crystal; symmetry; system; expt.; method; result
CrPt3; P63/mmc; -; CrPt3 (Pm-3m): ordered moment = 2.22 μB (for Cr, 300 K, ordered alloy); HSE; "average DOS within approximately ±0.4 eV of the Fermi level 0.618 states/eV per atom; spin polarisation of the electronic states near the Fermi level 21.30 %; largest single-site spin moment (m_max) 3.468 Bohr magnetons"
Co₃ZrB₂; P6/mmm; C substitutional on B, 1 in 12; -; GGA-PBEsol; average DOS within approximately ±0.4 eV of the Fermi level 0.537 states/eV per atom
BiIn₃Mg₁₂; P4/mmm; Pb substitutional on Mg (site 1 of 5), 1 in 24; -; DFT-LDA; average DOS within approximately ±0.4 eV of the Fermi level 0.368 states/eV per atom
hP16-WB₃; -; N substitutional on B, 1 in 36; -; r²SCAN; average DOS within approximately ±0.4 eV of the Fermi level 0.162 states/eV per atom
SrGa2Al6; P4/mmm; Ge substituting for Al (site 2 of 3), 1 in 24; -; MS0; average DOS within approximately ±0.4 eV of the Fermi level 0.420 states/eV per atom
Al₃InN₃As; Pm; Te substitutional on As, 1 in 4; -; GGA-PBEsol; average DOS within approximately ±0.4 eV of the Fermi level 0.103 states/eV per atom
NiTi₃; Pm3̄n; Mo substitutional on Ti, 1 in 24; -; GGA-PBEsol; average DOS within approximately ±0.4 eV of the Fermi level 1.245 states/eV per atom
Ta2RhC; R-3m; neutral Ta vacancy, 28-atom cell; -; GGA-PBEsol; average DOS within approximately ±0.4 eV of the Fermi level 0.567 states/eV per atom
In₂Co; Fddd; -; -; HISS; average DOS within approximately ±0.4 eV of the Fermi level 0.412 states/eV per atom
Zn₄Au₂Mg₃; C2/m; -; -; GGA-PBEsol; average DOS within approximately ±0.4 eV of the Fermi level 0.302 states/eV per atom
hexagonal SnMn₃; -; Au substitutional on Sn, 1 in 6; -; HSE12s; "average DOS within approximately ±0.4 eV of the Fermi level 0.391 states/eV per atom; spin polarisation of the electronic states near the Fermi level -52.76 %; total spin moment ms of the cell 77.15 Bohr magnetons; largest single-site spin moment (m_max) 4.402 Bohr magnetons"
GaCa₄Sb; P4/mmm; -; -; PBEsol+D3(BJ); average DOS within approximately ±0.4 eV of the Fermi level 0.476 states/eV per atom